Computed values

[r²SCAN+D3(BJ)] SeTe (space group C2/m): Te-site bond distance averaged over the first neighbor shell = 2.828 Å
[HSE06+D3] C6H7NTe3 (space group P2_1/m): Te-site bond distance averaged over the first neighbor shell = 2.053 Å
[r2SCAN] Ga2AlPTe3 (space group Cm): Te-site bond distance averaged over the first neighbor shell = 2.639 Å
[HSE06+D3] C12H14N2O2Te4 (space group P2_1/c): Te-site bond distance averaged over the first neighbor shell = 2.045 Å
[r²SCAN+rVV10] SnGe2Te3 (space group P2_1/m): Te-site bond distance averaged over the first neighbor shell = 2.902 Å
[HSE06+D3] C5H8Te3 (space group C2/c): Te-site bond distance averaged over the first neighbor shell = 2.091 Å